At the LDA level, V_S^{×} (site 1 of 5) in Mo1 S5 Te3 W3 (No. 156) (36-atom supercell, referenced to the pure elements) (remark: doubtful: it includes the strain energy of another functional's geometry) shows a defect formation energy of 4.00 eV. According to SevenNet-l3i5 (machine-learned potential), V_C^{×} (4-fold site) in C2 Si1 W1 (No. 160) (28-atom supercell, referenced to the pure elements) has a defect formation energy of 0.70 eV. At the SOGGA level, Fe_Ta^{×} in Fe1 Ta1 (No. 221) (Ta-rich limit, 32-atom supercell) (remark: doubtful: it includes the strain energy of another functional's geometry) shows a defect formation energy of 1.22 eV. At the PBEsol level, V_Zr^{×} in Ge2 Ti1 Zr2 (No. 127) (30-atom supercell, referenced to the pure elements) shows a defect formation energy of 3.66 eV.